When a defect pair of a silicon-on-aluminum substitution and a vacant oxygen site in α-Al₂O₃ (charge 0, spin 1/2, about C1 symmetry, nucleus: Al with 5 O at 1.85 to 2.00 Å, 3.48 Å from the atom with the most spin) is calculated with r²SCAN on HSE06 geometries (remark: this charge is never the stable one), the quadrupole coupling constant C_Q(²⁷Al) is -3.24 MHz and the net unpaired spin inside the atomic Voronoi polyhedron is 0.167 electrons.